{"formula": "a free-standing (111) film of 5 cation layers cut from cubic P-43m ZrO2", "case": "with 1 HF taken up on each face per 45 Å² cell", "xc": "r²SCAN+rVV10", "remark": "not checked against measurements; the film left that phase as it relaxed, and what it became depends on the search", "interlayer spacing between cation layers 1 and 2 (numbered from the surface, averaged over both faces) [Å]": 2.950, "interlayer spacing between cation layers 2 and 3 (numbered from the surface, averaged over both faces) [Å]": 2.971}
{"formula": "gaseous InBr3(PMe3)", "case": "name: tribromo(trimethylphosphine)indium", "xc": "ωB97M-V without VV10//ωB97X-D3(BJ)", "remark": "not checked against measurements", "electronic contribution to the mean static polarizability [Å³]": 24.8}
{"formula": "bis(1-dimethylamino-2-methyl-2-propoxo)tin adsorbed on bare Cu(111)", "case": "not dissociated, surface concentration 0.67E14 cm-2", "xc": "r²SCAN+rVV10", "remark": "this method missed its lab check; partly dissociated, with a bond stretched by over 18%", "ΔE_ads (negative means binding) [eV]": -2.26}
{"formula": "gas-phase dissociative ionization e⁻ + SiMe(OH)2 → Si(OH)2⁺ + CH3 + 2 e⁻", "xc": "r²SCAN-D4//ωB97X-D3(BJ)", "remark": "not checked against measurements", "0 K thermochemical limit for the reaction [eV]": 10.62}
{"formula": "amorphous In-Ga-Zn-O (In:Ga:Zn = 1:1:2)", "case": "O atom (neighbours Ga at 1.80 Å (which has 4 O), Zn at 1.87 Å (4 O), Zn at 1.96 Å (3 O); 2.47 Å from the defect) at an O vacancy holding one H (charge +1; as H on metal; the missing O was bonded to 1 In, 1 Ga and 2 Zn; nearest metals In at 2.0 Å, Zn at 2.3 Å, Zn at 2.4 Å, Ga at 2.7 Å and Zn at 3.5 Å)", "xc": "HSE06 ΔSCF on r²SCAN geometries", "remark": "not checked against measurements; a learned potential made the glass; includes a lasting rearrangement of the glass; without the cell's charged background, about 0.2 eV higher per unit of positive charge", "oxygen 1s core-level binding energy minus its mean value in the film without defects [eV]": 0.28}
{"formula": "gas-phase dissociative electron attachment e⁻ + HfCl3(OMe) → HfCl2(OMe)⁻ + Cl", "xc": "ωB97M-V//ωB97X-D3(BJ)", "remark": "not checked against measurements", "0 K thermochemical limit for the reaction [eV]": 4.36}
{"formula": "As dangling bond (backed by one Al, one Ga and one In) with added H near the interface of Al2O3 on As-terminated In0.5Ga0.5As(001)", "case": "interface 2: In0.5Ga0.5As(001)/Al2O3, lower In0.5Ga0.5As face, As termination, 0.8 Å into In0.5Ga0.5As", "xc": "hybrid DFT (HSE06)", "remark": "one site in one model; the defect moves or rebonds away from this site; a lower structure may be missing; not checked against measurements", "binding energy (positive if bound) relative to interstitial H 9.1 Å into the In0.5Ga0.5As (Fermi level at the VBM of In0.5Ga0.5As) [eV]": 0.40, "binding energy (positive if bound) relative to interstitial H 9.1 Å into the In0.5Ga0.5As (Fermi level at mid-gap of In0.5Ga0.5As) [eV]": 0.92}
{"formula": "an O vacancy near the interface of Al2O3 on GaN(0001)", "case": "0.8 Å into the amorphous Al2O3 from interface 1, the Ga face, (0001), of GaN against Al2O3, at a site bonded to 2 Al + 1 Ga, Fermi level at the VBM of GaN, against O2 molecules", "xc": "DFT (r2SCAN)", "remark": "one site in one model; not checked against measurements", "formation energy (q = +1) [eV]": 4.07, "formation energy (q = 0) [eV]": 5.36}
{"formula": "nickel monoaluminide", "sg": "Pm-3m", "case": "suspended (110)-oriented film, 1.21 nm in thickness,, 6 layers of atoms, upper face decorated with ordered chlorine adatoms at an areal density of 8.6 nm⁻²", "xc": "DFT (r2SCAN)", "remark": "not checked against measurements; the adsorbed atoms are so close that they probably repel and overlap", "adsorption energy per Cl atom relative to ½ Cl2 (negative = bound, no ZPE) [eV]": -1.74}
{"formula": "amorphous InGaZnO4 with a low mass density of 5.53 g cm⁻³", "case": "O atom (bonded to 1 Ga and 2 Zn at 1.78 to 1.95 Å), quenched sample no. 8, free of defects", "xc": "r²SCAN with semicore states", "remark": "such values missed their lab check; a learned potential made the glass", "¹⁷O C_Q [MHz]": 5.18}
{"formula": "gas-phase dissociation CF3C≡CF → C3F3 + F", "case": "parent molecule: tetrafluoropropyne", "xc": "B2GP-PLYP-D3(BJ)//ωB97X-D3(BJ)", "remark": "not checked against measurements", "bond dissociation energy (BDE) at 0 K [eV]": 4.96}
{"formula": "ZrSiO4", "sg": "I41/amd", "case": "Br on O's site, with the pure elements as reservoirs", "xc": "r²SCAN with HSE06 band edges", "remark": "not converged with the cell's size; not checked against measurements", "formation energy with the Fermi level at midgap [eV]": 6.54, "stable charge state q at midgap E_F [e]": 1}